Simulation summary

PBE0 run on TmKBr4 in C2/c (remark: 4f levels left out) finished: Eg^PBE0 = 6.11 eV
PBE0 run on Nb4CaO11 in P6322 finished: Eg^PBE0 = 4.99 eV
PBE0 run on V4SnO12 in C2 finished: Eg^PBE0 = 5.00 eV
PBE0 run on Cd2SnSiP4 in I-4 finished: Eg^PBE0 = 2.58 eV
PBE0 run on arsenolite (tetraarsenic hexoxide) in Fd-3m finished: Eg^PBE0 = 6.15 eV [observed: band gap = 4.0 eV (senarmontite type)]
PBE0 run on TlLi3Cl6 in R3 finished: Eg^PBE0 = 4.24 eV
PBE0 run on ordered AgIn0.0625Ga0.5Al0.4375Se2 in I-4 finished: Eg^PBE0 = 2.37 eV